| Crystal | Symmetry | Functional | Remark | Result |
|---|---|---|---|---|
| InSb(110)/CuInTe$_2$(110) | - | r2SCAN+rVV10 with HSE06 band edges | - | band offset VBM(InSb) − VBM(CuInTe$_2$) 0.384 eV; band offset CBM(InSb) − CBM(CuInTe$_2$) -0.358 eV |
| a-ZrO$_2$–Ti$_3$Sr interface | - | DFT (r2SCAN) | a learned potential made the glass | work function of the separated electrode 2.89 eV; unrelaxed W$_{sep}$ 3.16 J/m² |
| TaNbO2N2 | P21 | DFT (r2SCAN) | - | cell volume per atom 10.7 Å^3/atom |
| CdCl2 on WSTe | - | HSE06 with r2SCAN's spin-orbit shift | - | calculated band gap E$_g$ of WSTe 1.65 eV; calculated band gap E$_g$ of CdCl$_2$ 5.39 eV |
| a-Pr$_{0.6}$Al$_{0.4}$O$_{1.5}$ in contact with GaN | - | dielectric-dependent PBE0 | a learned potential made the glass; 4f levels left out | calculated E$_g$ of the dielectric 5.75 eV |
| interface of InAlN (In content 6.25%) with AlN (substrate: AlN(10−10)) | - | HSE06+SOC | - | band offset CBM(AlN) − CBM(In$_{0.0625}$Al$_{0.9375}$N) 0.458 eV; calculated band gap E$_g$ of In$_{0.0625}$Al$_{0.9375}$N 5.04 eV; calculated band gap E$_g$ of AlN 5.64 eV |
| Nb(110) on orthorhombic SrZrO$_3$(010), coincidence cell 2 | - | r2SCAN+rVV10 with HSE06 band edges | this method failed a lab check: a barrier's change between two metals on one substrate | n-SBH 1.36 eV; p-SBH 3.94 eV |
| amorphous Ta2Zr2O9 on GaN | - | dielectric-dependent PBE0 | a learned potential made the glass | calculated E$_g$ of the dielectric 5.55 eV |